compound & space group & method & result \\
\hline
trigonal zirconium tantalum carbide Zr$_3$Ta$_6$C$_7$ & P$\bar{3}$1m, #162 & PBEsol & formation energy -0.77 eV/atom \\
orthorhombic Co-Pt-Ga compound CoPt$_4$Ga$_2$ & Ibam, #72 & r²SCAN & density 15.72 g/cm³; energy above competing phases 103 meV/atom; cohesive energy 5.13 eV/atom; states at Fermi level 0.39 per eV per atom \\